First-principles data

[PBEsol] FeCo14Ge in P4/mmm, neutral Co vacancy (site 2 of 5), 32-atom cell: electronic density of states near the Fermi level (within about 0.4 eV) = 1.242 states/eV per atom, spin polarisation near the Fermi level = -52.81 %, net magnetic moment of the simulation cell (spin only) = 45.3 μB, largest local magnetic moment (spin contribution) = 2.454 μB